Simulation summary

At the HSE06-D3(BJ)//r2SCAN+rVV10 level, the reaction EtOH → OEt* + H* (by O-H scission, opening one of the surface's Si-O bonds; EtOH = ethanol) on methylated a-SiO2 representing SiOCH, with surface densities of 2.8 nm⁻² for Si-CH3 and 1.4 nm⁻² for OH (1.45 nm² supercell) (remark: r2SCAN+rVV10 missed its lab check on barriers; one patch of a glass that a learned potential made; the slab may have a lower form) shows an activation energy Ea referenced to the adsorbed state of 0.93 eV and an energy of the transition state with respect to the separated reactants of 0.15 eV.
At the HSE06-D3(BJ)//r2SCAN+rVV10 with a CCSD(T) cluster correction level, the etch step (*Si)SiF3 → *SiF + SiF2(g) (SiF2 leaving; once the site has reacted with 2 F2) on F-Si(110) surface with each top Si atom singly terminated (1.25 nm² surface cell) (remark: r2SCAN+rVV10 missed its lab check on barriers) shows a kinetic barrier of 1.72 eV.